DFT results

crystal, symmetry, case, method, electron work function [eV]
RhMnSrGe2(100) surface, I-4m2, 8.2 Å thin film, DFT-HSE06, 3.61